Computed values

In the lab, Hf3N4 (cubic (c-Hf3N4), I-43d) shows a density of 13.06 g/cm³.
Task: estimate the r2SCAN meta-GGA result for hafnium(IV) nitride (space group Cmcm).
Answer: volumetric mass density 11.82 g/cc and cohesive energy per atom 7.32 eV per atom

Q: What does r²SCAN+rVV10 give for Mn3O8Pb2 (space group R-3m)?
A: The shear modulus is 39 GPa and the E-modulus is 96 GPa.